{"formula": "Sr3Ti2O7:Ba (Ruddlesden-Popper structure, 1 Ba in place of Sr per 2 f.u.)", "case": "stress-free, space group Cmmm", "xc": "r2SCAN+rVV10", "remark": "not checked against measurements", "effective co-ordination number of barium": 12.0, "max. Ba displacement from ideal site [Å]": 0.00, "⟨Ti–X⟩ bond length [Å]": 1.962, "minimum bond length around Ti [Å]": 1.939, "effective co-ordination number of titanium": 6, "max. Ti displacement from ideal site [Å]": 0.07}